First-principles data

BeZn3Te4 (P-43m), Cd substituting for Zn, 1 in 12 by HSE -> calculated maximum bandgap in the neighbourhood of the Fermi energy 2.612 eV, calculated HOMO-LUMO gap 2.612 eV
Ga2BP3 (Cm) by r2SCAN+D3(BJ) -> calculated maximum bandgap in the neighbourhood of the Fermi energy 1.113 eV, calculated HOMO-LUMO gap 1.113 eV